First-principles data

Compound  Space group  Method  Remark  Enthalpy of formation [eV per atom]
SnSiC2  P63mc  PBE  -  0.41
AlGa2PAs2  Imm2  revPBE  doubtful: it includes the strain energy of another functional's geometry  -0.43